The Mn_Ru + C_i defect complex in Ru (P63/mmc, no. 194) (supercell of 96 sites, pair distance 1.97 Å, 4 shared host neighbours, C with 5 neighbouring Ru) was studied in PBEsol on rescaled r2SCAN geometries (remark: not checked against measurements; the functionals find different magnetic states), where its E_b (positive if bound) equals 0.392 eV.
Sc adatom on a free-standing 1T-HfSe2 monolayer containing a single top-layer Se vacancy was studied in r2SCAN+rVV10 (remark: this method missed its lab check; a site away from the opening is lower), where its E_bind at the most favourable binding site, free-atom reference, positive when bound equals 3.97 eV, its energy at the most stable site relative to bulk Sc equals 0.23 eV and its relative energy of the deepest site (zero: adatom on pristine sheet) equals -0.02 eV.
Within r2SCAN, the Ti_Al + C_i defect complex in Ru-Al compound RuAl (Pm-3m, no. 221) (CsCl-type structure, 108-site supercell, separation 4.52 Å, 1 shared host neighbour, C with 2 Al and 4 Ru neighbours) (remark: not checked against measurements) is found to have an E_b (positive if bound) of -0.030 eV.
The Cl-O pair (both atoms off-center substitutionals on Ir sites) in Ir (Fm3̄m, no. 225) (108 sites, Cl–O distance 4.36 Å, site-to-site distance 4.72 Å, zero shared host neighbours, Cl 3-fold and O 3-fold coordinated by Ir) was studied in r2SCAN (remark: this method missed its lab check on indium's pairs in Cu and Ag; may include binding to the vacancies beside the guests; the interaction reaches far, so further shells and periodic images may matter), where its E_b (positive if bound) equals 0.150 eV.
Within rev-vdW-DF2 on r2SCAN+rVV10 geometries, one Sr adatom on free-standing monolayer h-BN with a four-atom hole (one N and its three neighbours) whose 6 rim atoms each carry one H (remark: the same calculation in r2SCAN+rVV10 missed its lab check) is found to have an E_bind at the most favourable binding site, free-atom reference, positive when bound of 0.29 eV, an E_TS (through-sheet penetration, free atom = 0) of 1.26 eV, a relative energy of the deepest site (zero: adatom on pristine sheet) of -0.07 eV and a ΔE_TS for passing through the sheet (ref. adatom on pristine sheet) of 1.49 eV.
Within r2SCAN+rVV10, free-standing h-BN monolayer with one six-membered ring removed, plus one Pb adatom (remark: this method missed its lab check) is found to have an E_bind at the most favourable binding site, free-atom reference, positive when bound of 5.11 eV, an E_TS (through-sheet penetration, free atom = 0) of -5.08 eV, an energy at the most stable site relative to bulk Pb of -2.01 eV, an energy of the penetration transition state referenced to bulk Pb of -1.98 eV, a relative energy of the deepest site (zero: adatom on pristine sheet) of -4.58 eV and a ΔE_TS for passing through the sheet (ref. adatom on pristine sheet) of -4.55 eV.
Within PBEsol on rescaled r2SCAN geometries, the Mn_Mo + H_i defect complex in Mo (Im-3m, no. 229) (periodic simulation cell of 108 sites) (remark: not checked against measurements; the functionals find different magnetic states) is found to have a maximum binding energy among the configurations examined (attraction positive) of 0.298 eV.
Re/1H-MoSe2 monolayer with one upper-face Se monovacancy (one Re atom, no substrate) was studied in r2SCAN+rVV10 (remark: this method missed its lab check), where its E_bind at the most favourable binding site, free-atom reference, positive when bound equals 4.93 eV, its energy at the most stable site relative to bulk Re equals 3.03 eV and its relative energy of the deepest site (zero: adatom on pristine sheet) equals -3.61 eV.